With PET-OMAD-S (machine-learned potential), we obtain for SrMgRh2N2 in P4/mmm a single-crystal elastic constant C44 of 25.64 GPa, a νH of 0.315, a polycrystalline longitudinal sound velocity of 5.332 km s⁻¹, a transverse elastic wave velocity in the polycrystal of 2.771 km s⁻¹ and an elastic-constant Debye temperature TD of 369.6 K.